DFT results

r2SCAN meta-GGA gives the (001) surface of Y6Ir2O [P21/c] (ending in half a plane of O over 2 Y) a WF of 2.86 eV.
r2SCAN meta-GGA predicts that a dilute solid solution of sulfur in Fe4Pt [I4/m, tetragonal] (remark: it replaces Fe; with a chemical potential of -0.06 eV for the replaced atom) has an enthalpy of solution from the pure element of 0.81 eV.
r2SCAN meta-GGA gives the (101) surface of SrCaO2 [I41/amd] (ending in SrO over CaO) a computed E_gap at the surface of 2.73 eV.
HSE06 hybrid DFT predicts that V(Sn)-mediated Sc(Sn) diffusion in rutile SnO2 (charge state -5) (remark: r2SCAN's barrier changed by -0.33 eV from the smaller supercell to the larger, so it may not be converged in the cell's size; The guest and the vacancy have formal charges of one sign, so they may repel, and be kept together only by the definition; r2SCAN's value in the smaller cell, where this and the later corrections are taken, differs from the larger cell's by 0.34 eV; this method missed its lab check) has an activation energy for 3D migration of 2.52 eV.
r2SCAN with HSE06 band edges gives a Ti(Ta) center in ZnTa2O6 [P42/mnm, tetragonal] a transition level ε(-1/+1) measured from the VBM of 0.70 eV, a transition level ε(-1/+1) measured down from the CBM of 3.77 eV, a transition level ε(-2/-1) measured from the VBM of 3.89 eV and a transition level ε(-2/-1) measured down from the CBM of 0.58 eV.
HSE06 hybrid DFT predicts that the (010) surface of Ag2Te4O11 [P-1, triclinic] (terminated by 2 O, with O beneath, from the bulk band edges) has an IP of 6.99 eV.
r2SCAN meta-GGA predicts that ilmenite-type CuVO3 [R-3, rhombohedral] has an atomic volume of 9.9 Å³/atom.
r2SCAN+rVV10 gives the (110) surface of ordered MgTe0.5Se0.5 [I-42d, tetragonal] (Mg-terminated, with TeSe beneath) a vertical relaxation of surface magnesium (negative towards the centre of the slab) of -0.50 Å.
HSE06 hybrid DFT predicts that Si on Ga's site next to a vacancy of In in InGaZnO4 [P2/m] (an ordered alloy) (remark: Si_Ga–v_In(+1) can rearrange into a lower defect; the host may rearrange around Si_Ga–v_In(+1); Si_Ga–v_In can rearrange into a lower defect) has a transition level ε(-1/+1) measured from the VBM of 1.15 eV and a transition level ε(-1/+1) measured down from the CBM of 1.83 eV.
r2SCAN+rVV10 gives the (0001) surface of WS2 [P-6m2, hexagonal] (S-terminated, with W, S, S, W, S and S beneath) a vertical relaxation of surface sulfur (negative towards the centre of the slab) of 0.00 Å.
r2SCAN with HSE06 band edges predicts that N on P's site in IrSbP [P21/c] (in the growth that favours it most) has a formation energy (charge 0, Fermi level at VBM) of 2.96 eV and a formation energy (charge -2, Fermi level at VBM) of 5.98 eV.
HSE06 hybrid DFT gives a Bi(i) center in Al2BiSb [I-42d, tetragonal] (remark: further charges may be stable) a transition level ε(+1/+3) measured from the VBM of 0.23 eV, a transition level ε(+1/+3) measured down from the CBM of 1.04 eV, a transition level ε(0/+1) measured from the VBM of 0.55 eV, a transition level ε(0/+1) measured down from the CBM of 0.72 eV, a transition level ε(-1/0) measured from the VBM of 0.78 eV and a transition level ε(-1/0) measured down from the CBM of 0.48 eV.
r2SCAN+rVV10 gives a neutral V(H) center in La2Nd2H [P4/mmm, tetragonal] (H-rich) an unrelaxed E_form of 1.26 eV.
r2SCAN+rVV10 with HSE06 band edges predicts that a V(Sn) center in Zr3Sn2Se8 [C2/m, monoclinic] (in the growth that favours it most) (remark: further charges may be stable) has a ΔHf (EF = E_VBM + Eg/2) of 0.26 eV.
r2SCAN+rVV10 gives TiSe2 [P63mc, hexagonal] an energy cost of exfoliation per unit area (ΔE_exf) of 20.1 meV/Å^2, an exfoliation energy of 73 meV/atom, a monolayer DOS at EF of 0.21 per eV per atom, a monolayer band overlap of 0.24 eV and a work function of the layer of 5.46 eV.
r2SCAN+U predicts that the (011) surface of MgFe2O4 [Imma] (ending in half a plane of Mg over Fe) has an E_surf of 1.89 J m⁻².